Crystal  Symmetry  Functional  Remark  Result
GaN<sub>5</sub>Y<sub>4</sub>  Immm, #71  OFR2  -  atomic volume 13.5 Å³ per atom
Li4Be4AsP3  Imm2  PBEsol  -  transverse acoustic velocity v<sub>T</sub> in polycrystalline form 4.375 km s⁻¹; Debye temperature from elastic constants 596.4 K
Be<sub>4</sub>O<sub>3</sub>Te  P-43m, #215  MACE-MPA-0 (machine-learned potential)  doubtful: the cell and its end members may not have kept one structure  alloy formation enthalpy from the F-43m parent compounds BeTe and BeO 618.0 meV per atom
HfMg<sub>3</sub>Pd<sub>3</sub>Ti<sub>2</sub>Zr<sub>3</sub>  Cmm2, #35  r2SCAN  -  electronic DOS in a window of about ±0.4 eV centered on the Fermi energy 0.597 states/eV per atom; highest zone-center phonon frequency of the computed cell 271.3 cm^-1; alloy formation enthalpy from the P4mm parent compounds MgHfZrPd and MgTiZrPd 8.020 meV per atom
Pb2Hg4STe5  P3m1  LDA  -  atomic volume 34.9 Å³ per atom
AlInO2  I4mm  PBEsol+D3(BJ)-ATM  -  highest zone-center phonon frequency of the computed cell 705.6 cm^-1; alloy formation enthalpy from the I4/mmm parent compounds InO and AlO -42.76 meV per atom
ordered EuCuSi<sub>0.5</sub>Ge<sub>0.5</sub>  P-6m2, #187  mBEEF  -  atomic volume 21.2 Å³ per atom
S<sub>5</sub>SeTaV<sub>2</sub>  P3m1, #156  r2SCAN+D3(BJ)  doubtful  E<sub>f</sub> -1.12 eV/atom